formula  space group  system  method  remark  result
4H-SiC(0001) surface with 1 ML OH (one per outermost Si atom)  -  ordered monolayer of the silanetriol C12H25F3O3Si (O-H* + R-Si(OH)3 → O-Si(OH)2R* + H2O, R = 12,12,12-trifluorododecyl), 4.88 molecules per nm², 2 per cell  rev-vdW-DF2  on the hexagonally stacked one of this polytype's two terraces; the silanes aren't cross-linked  number of gauche bonds in the tails 0 per cell; mean number of bonds to the surface 1 per molecule; mean bond length from the molecule's Si to the surface's O 1.67 Å
hexagonal NbSi2  P6222  free-standing 1.08 nm diameter [2-1-10] nanowire, 30 atoms per repeat, as Nb10Si20, 300 K, current along the wire  PBEsol + non-self-consistent spin-orbit coupling on rescaled r²SCAN geometries  not checked against measurements; partly reconstructed from the ideal cut; functionals differ widely on its moments; its moments gain little, and may vanish with more k-points; very sensitive to the Fermi level  ballistic conductance 2.00 G₀; ballistic conductance per cross-sectional area 0.171 ×10¹⁵ S/m²; ratio to the bulk's ballistic conductance per area 0.473; ratio to the bulk's conductivity (at the same constant relaxation time) 0.211
Ta adatom on Nb(100)  -  -  PBEsol  the same calculation in r2SCAN+rVV10 missed its lab check on barriers  hopping diffusion barrier in the easiest direction 0.957 eV
saddle point for the gas-phase Ta(CH3)3Cl2 + GeH4 → TaH(CH3)3Cl + GeH3Cl ligand-exchange reaction  -  singlet path  ωB97X-D3(BJ)  -  Ge-Cl distance (forming bond) 2.41 Å; Ge-Cl Mayer bond order (forming bond) 0.54
amorphous In-Zn oxide (In:Zn = 1:2)  -  O atom (bonded to 1 In and 3 Zn; 3.16 Å from the defect) at an O vacancy (charge +2; the missing O was bonded to 1 In and 3 Zn; nearest metals Zn at 2.5 Å, In at 2.8 Å, Zn at 2.9 Å, Zn at 3.0 Å and Zn at 3.1 Å)  r²SCAN  not checked against measurements; a learned potential made the glass; without the cell's charged background, about 0.2 eV higher per unit of positive charge; with the core hole its sign may differ  initial-state O 1s binding-energy shift (relative to its element's mean in the defect-free film) 0.46 eV; initial-state O 1s binding-energy shift (relative to the same atom without the defect) 0.26 eV
Si2H6 adsorbed on Si-terminated CoSi2(111) precovered with 4.0 (Cp) per nm²  -  1.49 nm² cell  r²SCAN+rVV10//rev-vdW-DF2  the same calculation in rev-vdW-DF2 missed its lab check on clean surfaces; the layer has a lower arrangement that the search missed; the clean surface's cell may differ in width  change in adsorption energy from the clean surface (positive if weaker) -0.08 eV
fluorinated (-111) surface of monoclinic ZrO2 with 18.0 F atoms per nm²  -  reaction Zr(tfac)* + F* + Htfac(g) → Zr(tfac)2* + HF(g) (tfac = trifluoroacetylacetonate) at a top Zr atom (originally bonded to 6 F; already out on the surface, 6.4 Å from its lattice site), in a rebuilt form of the surface, 1.33 nm² cell  HSE06-D3(BJ)//r²SCAN+rVV10  not checked against measurements; crowded by its periodic images; the surface has many rebuilt forms, and lower ones may exist; the surface is metastable, as it has a lower form  reaction energy of the ligand's uptake -0.59 eV
cubic MgZn3Se4  P-43m  molybdenum incorporated on the magnesium sublattice, an ordered alloy  DD-RSH-CAM  -  zero phonon line (hole capture at charge 0) 1.90 eV; relaxation energy (hole capture at charge 0) 0.48 eV; mean phonon energy (hole capture at charge 0) 22 meV; lower bound on the Huang Rhys factor (hole capture at charge 0) 21.9; classical barrier to nonradiative capture (hole capture at charge 0) 1.07 eV; emission peak if radiative (hole capture at charge 0) 1.43 eV
[TiO(OH)4]2- + C7H6O3 = [Ti(C7H4O3)(OH)4]2- + H2O (aqueous)  -  ligand, in any protonation state: salicylate  ωB97M-V/SMD//B3LYP-D4 with no outer waters  not checked against measurements, and ωB97M-V/SMD's mean absolute error on binding constants is 9.3 log units  log10 of the equilibrium constant at 25 °C 12.5; standard Gibbs energy of reaction at 25 °C -71.4 kJ/mol
InGaZnO4 (amorphous, quench rate = 3 K/ps)  -  O atom (bonded to 1 In, 1 Ga and 2 Zn; 3.41 Å from the defect) at an O vacancy with one H 2.2 Å away (charge -1; as H on metal; the missing O was bonded to 1 In, 1 Ga and 2 Zn; the metals nearest to the vacant site are Ga at 1.7 Å, Zn at 1.8 Å, Zn at 2.3 Å, In at 2.4 Å and Zn at 2.9 Å)  r²SCAN  not checked against measurements; a learned potential made the glass; metals trap two of the electrons, and in HSE06 such forms are almost never as stable as charge +1; without the cell's charged background, about 0.2 eV higher per unit of positive charge; with the core hole its sign may differ  initial-state O 1s binding-energy shift (relative to its element's mean in the defect-free film) 0.34 eV; initial-state O 1s binding-energy shift (relative to the same atom without the defect) -0.12 eV
trigonal Ni2Al3  P-3m1  interstitial boron atom, another low site, B next to 3 Ni and 4 Al, host Al displaced off the lattice sites, 1.22 Å from the nearest ideal Al site  r²SCAN  -  shortest B-Ni distance 2.09 Å; shortest B-Al distance 2.18 Å
Si0.5Ge0.5(100) surface whose Si–Ge dimers bear OH at Si and H at Ge, zigzagging across the row  -  recoil ejection of GeH from the surface, kick along the outward normal to the group GeH as a whole, which has 3 Ge-Si bonds to the surface and whose Ge lies 2.14 Å below the highest atom, 1.22 nm² cell at 0 K  RPBE on r²SCAN geometries  not checked against measurements  frozen-atom removal energy (to take neutral GeH far away with every atom frozen) 5.36 eV
2H-WSe2 (P63/mmc) substitutionally doped with antimony to 3.2×10²⁰ cm⁻³ (1% of the selenium sites)  -  bulk layered crystal, periodic array of neutral dopants, at the undoped r2SCAN+rVV10 lattice  r²SCAN on r²SCAN+rVV10 geometries  not checked against measurements  change from spin-orbit coupling in the Fermi level's depth in the band (undoped host with as many holes in rigid bands) -0.033 eV
a single In adatom on Ni(111)  -  -  RPBE  -  distance to the nearest Ni atom (at its lowest site) 2.69 Å; height above the clean surface's outermost atom (at its lowest site) 2.28 Å; Bader charge (at its lowest site) 0.41 e; magnitude of its Hirshfeld spin moment (at its lowest site) 0.12 μB; energy in the hcp hollow less that in the fcc hollow 0.001 eV
reaction N2H4* → 2 NH2* on Ru(0001) precovered with 2.0 tmm per nm²  -  1.02 nm² cell, tmm: trimethylenemethane  RPBE//rev-vdW-DF2  -  activation barrier from the adsorbed reactant 0.29 eV; reverse activation barrier from the separately adsorbed products 2.10 eV; energy of the transition state less that on the clean surface, both relative to the gas 0.51 eV
CaF2  Fm-3m  vacancy of Ca next to interstitial F, in its lowest form at each charge  DD-r²SCAN  the supercell may bias an open shell's anisotropy; not checked against measurements  lowest principal value of the elastic dipole (positive if it expands the crystal) (charge -2, Fermi level at the valence band top) 9.8 eV; middle principal value of the elastic dipole (positive if it expands the crystal) (charge -2, Fermi level at the valence band top) 14.0 eV; highest principal value of the elastic dipole (positive if it expands the crystal) (charge -2, Fermi level at the valence band top) 14.0 eV
GaAs  -  silicon incorporated on the arsenic sublattice complexed with antisite gallium on the arsenic sublattice, charge 0, spin 1/2, about C1 symmetry, nucleus: Ga with 1 Ga at 2.39 Å and 3 As at 2.43 to 2.49 Å, 2.39 Å from the atom with the most spin  HSE06  sensitive to the k-mesh; rough, as it's sensitive to the k-mesh; the isotropic part lacks core polarization  isotropic ⁶⁹Ga hyperfine coupling a -68.6 MHz; axial ⁶⁹Ga hyperfine coupling b (A∥ = a + 2b) -1.09 MHz
CH4 on non-crystalline Si3N4 with surface densities of 4.3 F and 4.3 NH per nm²  -  coverage 0.86 per nm², intact  r²SCAN+rVV10  not checked against measurements; one small patch, and a learned potential made the glass; the surface is metastable, as it has a lower form  adsorption energy (negative if bound) -0.23 eV
a bilayer of HfSSe (Se-Hf-S from the bottom) on HfS2 in AbC CbA stacking  -  sites lettered from the bottom, anions in capitals, strained to a common lattice  r²SCAN+rVV10  not checked against measurements  energy relative to AbC AcB stacking 64.75 meV per unit cell; interlayer spacing between the facing atomic planes 3.668 Å; electrostatic potential step (vacuum above minus below) 55.1 mV
bulk solid phase of GaF3  R-3c  etch reaction GaF3(s) + pyridine(g) → GaF3(py)(g) (py = pyridine)  ωB97M-V//r²SCAN+rVV10  only r2SCAN+rVV10 has a lab check's verdict  overall reaction energy per atom removed 0.96 eV
amorphous-phase TiSi2O6  -  reaction Si-O + H2O → Si-OH + H-O of one molecule with one Si-O bond, at one 1.61 Å bond picked as typical, with the attacked Si bonded to 4 O, and the leaving O to 1 Si and 1 Ti at an angle of 139° to the bond  r²SCAN+rVV10  this method missed its lab check on reaction energies; a learned potential made the glass; other bonds change too; the search is unsure in glasses with a metal; the attacked bond doesn't fully break; counted from a lower form of the glass  free energy of reaction (each gas at 1 bar, 25 °C) 0.73 eV; free energy of reaction (each gas at 1 bar, 400 °C) 1.38 eV; free energy of reaction (each gas at 1 bar, 900 °C) 2.20 eV
bare m-ZrO2(-111) surface  -  C atom (in C2H5; bonded to 2 H and C, and to Zr of the surface; C-C 1.52 Å, C-surface Zr 2.27 Å) of the adsorbed product of the step ZnEt* → Zn* + Et* (earlier: ZnEt2 dissociates at its bond to Et), coverage 0.75 per nm²  PBEsol ΔSCF on r²SCAN+rVV10 geometries  not checked against measurements; the product may have lower forms  core-level C 1s binding-energy shift (relative to C bonded to 3 H and C in gaseous ZnEt2) -2.67 eV
Pd at the Rh(111)/α-quartz SiO2(0001) coincidence interface with O-terminated SiO2  -  most stable site, one solute atom per 0.81 nm², matched at 13:4 surface cells, rotated by 13.9°, SiO2 strained by -1.5% and -1.5%  r²SCAN  an idealized interface, with no sites tried inside the SiO2  shortest Pd-Rh distance from the solute 2.69 Å; shortest Pd-O distance from the solute 2.95 Å; shortest Pd-Si distance from the solute 3.33 Å; Bader charge of the Pd solute 0.01 e; Hirshfeld magnetic moment of the Pd solute 0.00 μB; Voronoi volume of the Pd solute 16.4 Å³
anatase TiO2 supercell of 16 formula units with 1 Ti replaced by Pb and 2 H added interstitially  -  lowest arrangement found, stress-free, space group C2, the ideal anatase cell's axes a ≤ b, single domain at 0 K and fixed strain  LDA  the same calculation in r2SCAN+rVV10 missed its lab check  mean static permittivity 35.3; static permittivity along a 39.6; static permittivity along b 39.6; static permittivity along c 26.8
borophosphosilicate glass with three B and two P to 14 Si (modelled as Si28B6P4O75)  -  reaction P-O + CH3OH → P-OCH3 + H-O of one molecule with one P-O bond, at one 1.58 Å bond picked for a low transition state, with the attacked P bonded to 4 O, and the leaving O to 1 P and 1 Si at an angle of 137° to the bond  r²SCAN on r²SCAN+rVV10 geometries  not checked against measurements; the glass is a bond-switching model  energy of the molecule beside the bond before it reacts (relative to the free gas and the empty glass) -0.31 eV
wurtzite GaN  P63mc  Be on Ga's site next to interstitial Be, charge +1, Cs symmetry, local vibrational mode: the highest of 10, shared by the defect's Be and Be  RPBE at r²SCAN's lattice  -  harmonic wavenumber 1081 cm-1
hexagonal La2O3(0001) hydroxylated to 10.0 OH groups/nm²  -  C atom (in C5H7O2; bonded to O and 2 C; one of 2 alike) of reacted acetylacetone (enol) (split into C5H7O2 (on La) and H (on O)), coverage 0.83 per nm²  r²SCAN on r²SCAN+rVV10 geometries  one of several forms of this termination; the surface is metastable, as it has a lower form; other products may be lower; a little less sure, as it converged slowly  Bader charge of C (with the core hole, counting its charge) -0.32 e; adsorbate's gain of Bader electrons with the core hole (which overstates the charge transfer) 0.15
Ga7AlAs8  F-43m  W on Al's site, an ordered alloy  HSE06  spin-orbit coupling matters here, and is left out; less sure for a partly filled d or f shell; a charge may not be stable  transition level above valence band (0/-1) 1.39 eV; transition level below conduction band (0/-1) 0.09 eV
Mg_W substitutional defect in amorphous W64B20N16  -  mean over sites  PBEsol on r²SCAN geometries  not checked against measurements; a learned potential made the glass; some hops end in hardly any well; only 2 sites gave a value; sites were chosen for an easy hop of the host's atom  barrier to hop into a neighbouring W vacancy 0.23 eV; activation energy of the vacancy hop relative to W's own (barrier difference less binding) -1.05 eV
AlN(0001) carrying 3 F per 4 outermost Al  -  recoil ejection of AlF from the surface, kick along the outward normal to the group AlF as a whole with ligands that it shared with its neighbours, which has 3 Al-N, 1 Al-F and 1 F-Al bonds to the surface and whose Al lies 1.69 Å below the highest atom, 1.00 nm² cell at 0 K  r²SCAN  not checked against measurements  frozen-atom removal energy (to take neutral AlF far away with every atom frozen) 11.84 eV
zircon-type HfSiO4  -  bismuth incorporated on the hafnium sublattice, charge 0, spin 1/2, about D2d symmetry  HSE06  -  net spin on all the Bi atoms 0.27 electrons; net spin on all the Hf atoms -0.01 electrons; net spin on all the O atoms 0.72 electrons; net spin on all the Si atoms 0.02 electrons
gas-phase addition pathway from WO2Cl2 + HBr to WO(OH)BrCl2  -  -  PBE0-D3(BJ)//ωB97X-D3(BJ)  not checked against measurements; part of the path wasn't followed, so the barrier may be higher  activation enthalpy at 298 K (from separated reactants, singlet path) 23.1 kJ/mol